First-principles data

Crystal, Symmetry, Functional, Remark, Energy of mixing from LiCa2NSe and LiCa2PSe in the P4/mmm structure [meV/atom]
Li2Ca4PNSe2, No. 139, r²SCAN+D3(BJ)-ATM, doubtful: the cell and its end members may not have kept one structure, -18.09